Computed values

Calculations on a (11-20)-oriented surface of La6Co2Pd intermetallic (space group P-31m, No. 162) (10.4 Å thin film) with HSE12s yield an electron work function of 2.63 eV.
With HSE06 hybrid DFT, we obtain for a (100)-oriented slab of Ti5Sn intermetallic (roughly 8 angstroms thick) an electron work function of 3.99 eV.
With DFT (PBEsol), we obtain for the (110) surface of LuAu4 (space group I4/m) (14.1 Å film) an electron work function of 4.90 eV.
With HSE12s, we obtain for a (110)-oriented surface of CoAu5 intermetallic (space group P4/mmm, No. 123) (8.1 Å thin film) (remark: doubtful) an electron work function of 4.83 eV.
Calculations on a (10-10)-oriented surface of Ti3Al intermetallic (space group P6_3/mmc, No. 194) (9.9 Å thin film) with rVV10 yield an electron work function of 3.67 eV.
Calculations on the (11-20) surface of V4N2PAs (space group P-6m2) (7.5 Å film) with DFT (PBEsol) yield an electron work function of 4.52 eV.
Calculations on a (11-20)-oriented surface of Y4CuZn2Ga intermetallic (space group R-3m, No. 166) (12.4 Å thin film) with r2SCAN meta-GGA yield an electron work function of 3.58 eV.
With r2SCAN+rVV10, we obtain for a (110)-oriented surface of Sr4Mg3Ag intermetallic (space group P4/mmm, No. 123) (11.4 Å thin film) an electron work function of 2.85 eV.
Calculations on the (100) surface of Mg3Ag3Zn2 (space group Immm) (8.3 Å film) with r2SCAN meta-GGA yield an electron work function of 3.67 eV.
With vdW-DF-C09, we obtain for a (10-10)-oriented surface of Mg4Au3In intermetallic (space group R-3m, No. 166) (6.8 Å thin film) (remark: doubtful: the cells may differ in a second way, such as a distortion that only some of them made, so their differences needn't come from the stated change) an electron work function of 3.72 eV.
With DFT (PBEsol), we obtain for a (010) film of TiCoNi2Al2 (about 12 Å thick (on the ordered crystal's own axes), with Cu for the outermost Al) an electron work function of 4.71 eV.
Calculations on a (100)-oriented surface of BaZnAl3 intermetallic (space group I-4m2, No. 119) (6.7 Å thin film) with HSE06 hybrid DFT yield an electron work function of 3.39 eV.
Calculations on a (100)-oriented slab of magnesium lanthanum tin germanide Mg2LaSnGe (roughly 9 angstroms thick) with DFT (PBEsol) yield an electron work function of 3.68 eV.
Calculations on a (110)-oriented surface of ScPdCuSn intermetallic (space group F-43m, No. 216) (9.1 Å thin film) with HSE06 hybrid DFT yield an electron work function of 4.15 eV.
With DFT (PBEsol), we obtain for a (100)-oriented surface of barium gold zinc silicide BaAuZn2Si (space group I4mm, No. 107) (4.4 Å thin film) an electron work function of 3.19 eV.
Calculations on a (110)-oriented surface of Pd5Sn2 intermetallic (space group Ibam, No. 72) (11.5 Å thin film) with r2SCAN meta-GGA yield an electron work function of 4.65 eV.
Calculations on a (11-20)-oriented surface of YScPd2Ga2 intermetallic (space group P-3m1, No. 164) (8.8 Å thin film) with DFT (PBEsol) yield an electron work function of 4.16 eV.
Calculations on the (11-20) surface of C40 TiSi2 (space group P6222) (8.6 Å film) with HISS yield an electron work function of 4.07 eV. When TiSi2 (Fddd) is measured, the work function is 4.1 eV.
With WC, we obtain for a (110)-oriented surface of VW3 intermetallic (space group Fm-3m, No. 225) (8.8 Å thin film) an electron work function of 4.85 eV.
With vdW-DF-cx, we obtain for a (010)-oriented surface of La2PdCu intermetallic (space group Amm2, No. 38) (5.9 Å thin film) an electron work function of 2.55 eV.
With mBEEF, we obtain for the (101) surface of Ca4PtAu (space group P4/mmm) (16.2 Å film) an electron work function of 2.76 eV.
With HSE12, we obtain for a (100) film of Sc4GeS3 (about 8 Å thick) (remark: doubtful: this k-mesh is coarse for a metal) an electron work function of 3.02 eV.
Calculations on a (10-10)-oriented surface of TiNb2Ru3 intermetallic (space group P-3m1, No. 164) (3.8 Å thin film) with HISS yield an electron work function of 3.93 eV.
Calculations on a (110)-oriented surface of Ta5Rh4Pd intermetallic (space group P4/mmm, No. 123) (8.0 Å thin film) with r2SCAN+SOC yield an electron work function of 4.43 eV.
With HSE06 hybrid DFT, we obtain for the (10-11) surface of 4H-Ag (space group P63/mmc) (4.2 Å film) an electron work function of 4.47 eV. Measurements on Ag (phase not stated) find a work function of 4.64 eV (one particular crystal face).
Calculations on the (100) surface of V3Mo (space group Immm) (9.0 Å film) with HSE06 hybrid DFT yield an electron work function of 3.74 eV.
Calculations on a (100)-oriented slab of MnAl intermetallic (film thickness ~8 Å, plane indexed on the ordered lattice, In replacing the outermost Al atoms) with optB86b-vdW+SOC yield an electron work function of 4.54 eV.
With HSE06 hybrid DFT, we obtain for a (110)-oriented surface of MgYAu2 intermetallic (space group P4/mmm, No. 123) (7.2 Å thin film) an electron work function of 3.43 eV.
With optPBE-vdW, we obtain for the (10-10) surface of Mn2AlO6 (space group P-31m) (16.3 Å film) an electron work function of 6.29 eV.
Calculations on a (100)-oriented surface of barium iron selenide BaFe2Se4 (space group I4/m, No. 87) (3.8 Å thin film) with DFT (PBEsol) (remark: doubtful: the cells may be in different spin or electronic states, so their differences needn't come from the stated change) yield an electron work function of 4.40 eV.
With r2SCAN meta-GGA, we obtain for a (100)-oriented surface of La3Zn2Sn2 intermetallic (space group Immm, No. 71) (8.9 Å thin film) an electron work function of 3.25 eV.
With SOGGA, we obtain for a (100)-oriented surface of ordered Ba0.5Sr0.5MgBi2 (space group I4mm, No. 107) (9.3 Å thin film) an electron work function of 3.54 eV.